Computed values

Crystal	Symmetry	Method	Remark	E_form [eV per atom]
cubic Ag2Sb	Fm-3m	DFT-LDA	-	0.1
HfTiN	P4/nmm	OFR2	-	-1.4
trigonal WSnS2Se2	P-3m1	r2SCAN+rVV10	-	-0.4
rhombohedral ordered HgSe0.8Te0.2	R3m	DFT-LDA	doubtful: it includes the strain energy of another functional's geometry	-0.2